Calculated properties

CF$_{2}$ on TiN(111) with θ(O) = 1 ML in the next N lattice positions and θ(H) = 1/3 ML on top of the O (molecularly adsorbed at 1.08 per nm²) was studied in vdW-DF2 (remark: an idealized termination; at best metastable, as a reacted form is lower in r2SCAN+rVV10), where its shortest bond from adsorbate C to surface Ti equals 2.18 Å.
Within rev-vdW-DF2, CH3C adsorbed on Si/Ti-terminated Ti5Si3(0001) (remark: the program warned about an electronic state) is found to have a shortest C–Ti bond length between adsorbate and surface of 1.98 Å, a shortest C–Si bond length between adsorbate and surface of 2.21 Å, a shortest H–Ti bond length between adsorbate and surface of 2.09 Å, a r(C–C) within the adsorbate of 1.50 Å and a length of the longest C-H bond within the adsorbed species of 1.15 Å.